Simulation summary

[PBEsol ΔSCF on r2SCAN+rVV10 geometries] bare AlN(10-10), C atom (in C9H24HfN3; bonded to 3 H and N; C-N 1.45 Å; one of 2 alike) of reacted Hf(NEtMe)4 (split into C9H24HfN3 (on Al and N) and C3H8N (on Al)), coverage 0.59 per nm² (remark: its lab check passed, but had no case like this; other products may be lower): C 1s binding energy (referenced to the vacuum level of the adsorbate-free surface, calibrated to one measured line) = 290.94 eV
[DD-PBE0] fluorine incorporated in place of oxygen in an amorphous In-Zn-O network (In-to-Zn ratio of 1 to 5), mean over sites (remark: a learned potential made the glass; not checked against measurements; the sites that gave a value needn't be typical; some of the neutral vacancies are shallow in r2SCAN, and may ionise in a larger cell): Fermi level, counted upwards from the conduction band minimum, at which the ion takes two electrons and parts into a neutral O vacancy and a distant ion (charge +1) = 0.52 eV